compound	space group	system	method	remark	result
Cr1 S6 Sb2	P1̄	P dopant on a S site (PS) (next to 1 Cr and 2 Sb), site fraction 1/24	rVV10	doubtful: the average over energy may be far from the value at the Fermi level itself, and can even change the other way	spin polarisation near the Fermi level -5.12 %
Pd5 V3	Cmmm	neutral Pd-site vacancy (v_Pd) (site 3 of 3), 32-atom supercell	r2SCAN meta-GGA	-	spin polarisation near the Fermi level 31.19 %; max. atomic spin moment ms 1.764 μ_B
Mg1 O4 V2	I4₁/amd	Ta dopant on a Mg site (Ta_Mg), site fraction 1/4	r2SCAN+D3(BJ)	not the ground state	spin polarisation near the Fermi level 96.06 %; total spin magnetic moment of the cell 19 μ_B; max. atomic spin moment ms 1.989 μ_B
Al1 Cu3 Nb2 (101̄0)	P6₃/mmc	12.8 Å slab	HSE12s	doubtful	spin polarisation near the Fermi level -29.83 %